{"formula": "tetragonal LiBe₇Sn₈As₁₆", "sg": "I4̄", "xc": "r2SCANh", "computed band-gap energy [eV]": 0.00}
{"formula": "LiBaPb11", "sg": "C2/m", "xc": "r2SCAN+rVV10", "modulus of rigidity (G) [GPa]": 9, "Young's modulus [GPa]": 26}
{"formula": "monoclinic Na₂Sn(C₂O₄)₂", "sg": "C2/c", "xc": "r2SCAN meta-GGA", "ρ_calc [g cm⁻³]": 3.00, "E_compound − E_competing phases [meV/atom]": 88, "energy of cohesion [eV atom⁻¹]": 5.36}
{"formula": "cubic Ca₂Pd₆Sb", "sg": "Fm3̄m", "xc": "r2SCAN meta-GGA", "atomic volume [A^3/atom]": 19.6}
{"formula": "orthorhombic V₃Si₂O₈", "sg": "Cmce", "xc": "r2SCAN meta-GGA", "modulus of rigidity (G) [GPa]": 100, "Young's modulus [GPa]": 255}
{"formula": "HgCd3S4", "sg": "P-43m", "xc": "a search for surface states (r2SCAN+rVV10)", "remark": "may differ on a face or cut of like energy", "computed band gap narrowing due to unoccupied surface states [eV]": 0.00, "computed intrusion of filled surface bands into the bulk gap [eV]": 0.00, "computed total extent of surface states into the band gap [eV]": 0.00}
{"formula": "Ni8Rh15TiO32", "sg": "Cm", "xc": "r2SCAN+U", "remark": "the magnetic order is undecided", "net magnetic moment μ [Bohr magnetons per atom]": 0.20}
{"formula": "tetragonal BaAgSF (102)", "sg": "P4/nmm", "xc": "r2SCAN meta-GGA", "ionization energy [eV]": 4.17}
{"formula": "orthorhombic YThPd₂ (001)", "sg": "Amm2", "xc": "r2SCAN meta-GGA", "r²SCAN ΔE_ads(H) [eV]": -0.673, "r2SCAN Ead(CO) [eV]": -1.70, "r²SCAN adsorption energy difference ΔE_H − ΔE_CO [eV]": 1.03}
{"formula": "cubic BaTa₂O₆", "sg": "Fm3̄m", "xc": "HSE06 hybrid DFT", "computed minimum direct band gap [eV]": 3.45, "computed SOC-corrected band gap [eV]": 3.32, "ρ_calc [g cm⁻³]": 7.84, "E_compound − E_competing phases [meV/atom]": 83, "measured": "BaTa2O6 (hexagonal, P6/mmm): density 7.65 g/cm³ (experimental density); BaTa2O6 (orthorhombic): band gap 4.1 eV; BaTa2O6 (tetragonal, P4/mbm): band gap 3.8 eV"}
{"formula": "CaCr4C4", "sg": "I4/m", "xc": "r2SCAN+rVV10", "K0 [GPa]": 193}
{"formula": "tetragonal Ag₁₆InAl₈B₇S₃₂", "sg": "I4̄", "xc": "B3LYP", "net magnetic moment μ [Bohr magnetons per atom]": 0.00}
{"formula": "La2Cu7Al3", "sg": "P2/m", "xc": "r2SCAN meta-GGA", "atomic volume [A^3/atom]": 16.5}
{"formula": "triclinic Ni₆O₇", "sg": "P1̄", "xc": "r2SCAN meta-GGA", "atomic volume [A^3/atom]": 9.4}
{"formula": "monoclinic SrZrSi₂O₇ (100)", "sg": "P2₁/c", "xc": "r2SCAN meta-GGA", "surface energy [J/m²]": 0.96}
{"formula": "trigonal BaCoO₂", "sg": "P3₁21", "xc": "r2SCAN+U", "computed minimum direct band gap [eV]": 1.91}